O vacancy with 2 H atoms added near the interface between amorphous SiO<sub>2</sub> and β-Ga<sub>2</sub>O<sub>3</sub>(-201), 1.0 Å into the β-Ga2O3 from interface 1 / r2SCAN (remark: one site in one model; the passivant doesn't stay bonded at the defect; its depth differs with its charge; not checked against measurements) / binding energy (positive if bound) relative to 2 separate atoms of interstitial H 5.2 Å into the β-Ga2O3 (Fermi level at mid-gap of β-Ga2O3): 0.96 eV